{"compound": "Mn8 Rh1", "space_group": "No. 139", "system": "(101) face", "method": "DFT (r2SCAN)", "surface energy γ [J/m^2]": 1.87}
{"compound": "Co2 N1 Ta4", "space_group": "No. 227", "method": "Meep, on r2SCAN", "dense-line contrast of the mask [%]": 93.8, "reticle-induced offset in best focus between two pitches [nm]": 7.4}